Simulation summary

Crystal & Space group & Functional & Result \\
\hline
Mg2Ni3Al2 & I4/mmm & r2SCAN & density 4.80 g/cm³; energy above competing phases 16 meV/atom; cohesive energy 3.95 eV/atom; states at Fermi level 0.43 per eV per atom \\
U4Hf3P8 & R-3m & r2SCAN & density 8.96 g/cm³; cohesive energy 5.79 eV/atom; states at Fermi level 0.365 per eV per atom \\